DFT results

transition-state theory on RPBE with r²SCAN+rVV10's prefactor predicts that isolated Co(ads) at step B (triangular microfacet) of Cu(111) (remark: the same calculation in r2SCAN+rVV10 missed its lab check on barriers) has a Γ_hop per path for step descent at 25 °C of 6700 s⁻¹, a Γ_hop per path for step descent at 100 °C of 350000 s⁻¹, a Γ_hop per path for step descent at 250 °C of 3.2e+07 s⁻¹ and a Γ_hop per path for step descent at 400 °C of 3.9e+08 s⁻¹.